[HSE06] Ba2RhAgN (space group P4/mmm): bulk elastic modulus = 58 GPa
[r2SCAN] TaIr4Al5 (space group P4/mmm, no. 123), Hf on the Ta site, on 1 of 4 sublattice sites: DOS within ~0.4 eV of EF = 0.231 states/eV per atom
[TM] CoAg2Al2 (space group I4mm, no. 107), In on the Al site (12-fold site), on 1 of 10 sublattice sites: DOS within ~0.4 eV of EF = 0.439 states/eV per atom, degree of spin polarisation around EF = -16.09 %, total spin magnetic moment of the cell = 4.073 Bohr magnetons, max. atomic spin moment ms = 0.908 Bohr magnetons
[HSE12] AgCu3 (space group P4/mmm, no. 123), (1 1 0) slab, 3.8-Å-thick slab (remark: doubtful): DOS within ~0.2 eV of EF = 0.190 states/eV per atom
[r²SCAN+SOC] Nb5Ge (space group Cmmm, no. 65): DOS within ~0.2 eV of EF = 0.757 states/eV per atom
[LDA] B5N4P (space group I-4, no. 82), (1 0 0) slab, 9.0-Å-thick slab: electron affinity (EA) = 4.10 eV
[evGW@r²SCAN] NaCl-type MgSe: computed width of the largest electronic gap close to EF = 3.027 eV, computed occupied-unoccupied gap = 3.027 eV [expt.: MgSe (zincblende, F-43m): band gap 4.0 eV]
[Stillinger-Weber (force field)] ordered Zn0.4Cd0.6Se0.1S0.1Te0.8 (space group P1, no. 1): shear modulus (VRH average) = 23.04 GPa, E_Hill = 60.13 GPa, highest Γ-point phonon frequency of the simulation cell = 394.4 cm-1, Zn2Cd3SeTe4–Zn2Cd3STe4 mixing energy (Cm endmembers as reference) = 0.011 meV/atom, Hill-averaged Poisson ratio = 0.305, polycrystalline P-wave velocity = 3.787 km/s
[r²SCAN+rVV10] Ru2FeAl (space group P4/mmm), neutral Fe-on-Al antisite, 32-atom cell: DOS within ~0.4 eV of EF = 0.610 states/eV per atom, degree of spin polarisation around EF = 27.17 %, total spin magnetic moment of the cell = 29.93 Bohr magnetons, max. atomic spin moment ms = 3.229 Bohr magnetons
[r2SCAN] FePd2Cu (space group P4/mmm, no. 123), (1 1 0) slab, 3.8-Å-thick slab: average nearest-neighbor distance ⟨dNN⟩ = 2.538 Å, slab thickness between the outermost nuclei = 1.994 Å, minimum distance between any two atoms = 2.529 Å
[HISS] MgAuIn (space group F-43m, no. 216), Cd on the In site, on 1 of 16 sublattice sites (remark: doubtful): DOS within ~0.4 eV of EF = 0.381 states/eV per atom
[HSE06] Pb3Cd5S6Te2 (space group Cm, no. 8): computed width of the largest electronic gap close to EF = 1.660 eV, computed occupied-unoccupied gap = 1.660 eV
[HSE06+D3(BJ)] Mo3Re2S10 (space group Cm, no. 8), ultrathin sheet, 2-layer (remark: doubtful): electron affinity (EA) = 4.29 eV
[HSE12] ordered Si0.5Ge0.5C (space group Pmn21, no. 31) (remark: doubtful: it includes the strain energy of another functional's geometry): SiC–GeC mixing energy (P42/mnm endmembers as reference) = 17.60 meV/atom
[HSE06] RbAg2Cl3, (010) film, about 8 Å thick (on the ordered crystal's own axes), with Na for the outermost Ag: ionisation energy = 6.42 eV
[r2SCAN] MgBeSi2As4 (space group I-4, no. 82), neutral Si-site vacancy (site 2 of 2), vs. pure elements, 64 atoms/cell: energy of formation = 3.99 eV
[vdW-DF] Co2AgCu (space group I4/mmm, no. 139), (1 0 0) slab, 3.6-Å-thick slab (remark: doubtful): degree of spin polarisation around EF = -68.19 %
[r²SCAN0] SeS2 (space group P1, no. 1): computed width of the largest electronic gap close to EF = 3.056 eV, computed occupied-unoccupied gap = 3.056 eV
[TM] TiCo2NiSi2 (space group Pmn21, no. 31), neutral Co-site vacancy (4-fold site), simulation box of 24 atoms: DOS within ~0.4 eV of EF = 0.709 states/eV per atom
[r²SCAN+rVV10+SOC] Li8Pb3 (space group C2/m, no. 12), (1 1 0) slab, 4.0-Å-thick slab: DOS within ~0.2 eV of EF = 0.228 states/eV per atom
[r2SCAN] ordered Hf0.25Zr0.75Zn2 (space group P3m1, no. 156), neutral Zn-site vacancy (site 2 of 4), simulation box of 36 atoms: maximum atomic displacement in the host lattice = 0.157 Å
[r2SCAN] GeCu2O4 (space group C2/c, no. 15), Zn on the Ge site, on 1 of 4 sublattice sites: substitutional energy = 2.91 eV
[r2SCAN] K2PbO3 (space group Cmc21, no. 36), Sc on the Pb site, on 1 of 6 sublattice sites: total spin magnetic moment of the cell = 1 Bohr magnetons, max. atomic spin moment ms = 0.730 Bohr magnetons
[HSE06] Cs2GeF2Br2Cl2 (space group Fmmm, no. 69): computed band-gap energy = 4.04 eV